Computed values

Formula & Symmetry & System & Functional & Remark & Result \\
\hline
hexagonal Ge$_{5}$Si (10$\bar{1}$0) surface & P$\bar{6}$2m & H-terminated 11.9 Å slab & r²SCAN & - & surface energy γ relative to the bulk crystal and gas-phase H$_{2}$ 0.342 J m⁻² \\
triclinic Sb$_{4}$As$_{2}$S$_{3}$Se$_{6}$ & P$\bar{1}$ & - & r2SCAN+D3(BJ) & - & hole effective mass (harmonic mean over directions) 0.291 m_e; median energy of optical excitations 2.560 eV; Sb$_{2}$SSe$_{2}$–As$_{2}$SSe$_{2}$ mixing energy (R$\bar{3}$m endmembers as reference) -1.359 meV per atom \\
orthorhombic Ir$_{2}$Si (010) surface & Pnma & 6.0 Å slab & HSE & doubtful: it includes the strain energy of another functional's geometry & surface energy per unit area 2.57 J m⁻² \\
rhombohedral Cd$_{5}$S$_{3}$Te$_{2}$ & R3m & - & PET-MAD-S 1.6 (machine-learned potential) & - & elastic stiffness coefficient c$_{44}$ 13.44 GPa; ν (Hill average) 0.356; longitudinal sound speed in the polycrystalline material 3.636 km/s; polycrystalline transverse sound velocity 1.721 km/s; Debye characteristic temperature from elastic data 187.8 K \\
tetragonal Zn$_{5}$S$_{2}$SeTe$_{2}$ & I$\bar{4}$m2 & point defect V$_\text{S}^{0}$, 30-site supercell, all Δμ = 0 relative to the elemental phases & HSE & - & E$_{form}$ 3.54 eV \\
T2-Ta$_{5}$B$_{2}$Si & I4/mcm & point defect B$_\text{Si}^{0}$, 32-site supercell, all Δμ = 0 relative to the elemental phases & SevenNet-0 (machine-learned potential) & - & E$_{form}$ 0.99 eV \\
Ga7P4As3 & Cm & neutral Ga vacancy (site 6 of 7), 42-atom cell & r²SCAN & doubtful: the moment doesn't fit the electron count, so bands are partly filled on this k-mesh & net spin magnetic moment per cell 1.667 μB; maximum local spin moment 0.297 μB \\
monoclinic TiHf$_{3}$S$_{4}$Se$_{4}$ & Pm & two-dimensional crystal, 1 layer thick & rVV10 & - & E$_{vac}$ − E$_{VBM}$ 5.84 eV \\
rhombohedral ScAsO$_{3}$ & R3m & - & LDA & - & average volume per atom 13.8 Å³ per atom \\
monoclinic La$_{4}$B$_{2}$O$_{2}$N$_{3}$ & Cm & - & TPSS & doubtful: it includes the strain energy of another functional's geometry & formation energy -1.81 eV per atom \\
orthorhombic Fe$_{4}$MnB$_{2}$P & Fmmm & point defect Te$_\text{P}$, 1 in every 4 substituted & PET-OMat-S (machine-learned potential) & - & energy of substitution 3.22 eV \\
rhombohedral Pd$_{6}$La$_{2}$B & R$\bar{3}$m & point defect C$_\text{B}$, 1 in every 4 substituted & HSE & - & density of states within about 0.4 eV of the Fermi energy 0.254 states/eV per atom \\
hexagonal TiHfN$_{2}$ & P6$_{3}$/mmc & point defect Hf$_\text{Ti}^{0}$, 32-site supercell, all Δμ = 0 relative to the elemental phases & MS-PBEl & doubtful: it includes the strain energy of another functional's geometry & E$_{form}$ -0.11 eV \\
tetragonal La$_{3}$GeN (100) surface & P4/mbm & 3.5 Å slab & PET-OMat-S (machine-learned potential) & - & surface energy per unit area 0.68 J m⁻² \\
6R-TaSe$_{2}$ & R3m & point defect Au$_\text{Ta}$ (site 1 of 2), 1 in every 8 substituted & r2SCAN+D3(BJ) & - & energy of substitution 3.51 eV \\
2H-CuScO$_{2}$ & P6$_{3}$/mmc & point defect Ce$_\text{Sc}$, 1 in every 8 substituted & GGA-PBEsol & - & net spin magnetic moment per cell 0.989 μB; maximum local spin moment 0.683 μB \\
cubic PdSc$_{2}$ & Fd$\bar{3}$m & point defect Hf$_\text{Sc}$ (14-fold site), 1 in every 16 substituted & GGA-PBEsol & - & energy of substitution 0.37 eV \\
monoclinic AgWSr$_{2}$O$_{6}$ & C2/m & - & r²SCAN & - & a-axis lattice constant 10.24 angstrom; length of lattice vector b 5.561 angstrom; c-axis length 5.637 angstrom \\
orthorhombic RuTiSi (100) surface & Pnma & 12.1 Å slab & r²SCAN & - & density of states within about 0.2 eV of the Fermi energy 0.675 states/eV per atom \\
monoclinic Ag$_{2}$AsS$_{3}$ & Cm & point defect Cl$_\text{S}$ (next to 2 Ag and 2 As), 1 in every 15 substituted & r²SCAN & - & energy of substitution -1.26 eV \\
Sn2InSbSe5 & Cmc21 & - & r2SCAN+rVV10 & - & bulk elastic modulus 28 GPa \\
triclinic Ga$_{8}$P$_{7}$As & P1 & point defect V$_\text{Ga}^{0}$ (site 2 of 8), supercell of 32 atoms & r²SCAN & - & average outward displacement of the defect's nearest neighbors -0.068 angstrom; largest atomic shift in the host crystal 0.100 angstrom \\
orthorhombic Ni$_{2}$Ti$_{4}$P$_{3}$ (010) surface & Amm2 & 21.4 Å slab & MACE-MPA-0 (machine-learned potential) & - & surface energy per unit area 1.97 J m⁻² \\
hexagonal Al$_{3}$CuMo$_{2}$ & P6$_{3}$/mmc & - & LDA & doubtful: it includes the strain energy of another functional's geometry & formation energy -0.19 eV per atom \\